Ba3SiSe5 (Pnma): calculated and measured properties

### Band gap
| source | value | notes |
|---|---|---|
| r2SCAN+rVV10 | 2.62 eV | calculated |
| HSE06 | 3.10 eV | calculated |
| lab | 2.58 eV | orthorhombic |

### Density
| source | value | notes |
|---|---|---|
| r2SCAN+rVV10 | 5.1 g/cm³ | calculated |
| lab | 5.035 g/cm³ | orthorhombic, calculated from X-ray cell |